Simulation summary

Compound & Symmetry & System & Theory & Anharmonicity measure σ^A at room temperature without zero-point motion (SCPH, machine-learned potential) \\
\hline
rhombohedral AgInS2 & #166 & temperature: 300 & PET-MAD, anharmonic (SCPH), on a structure that the potential relaxed and DFT didn't & 0.35 \\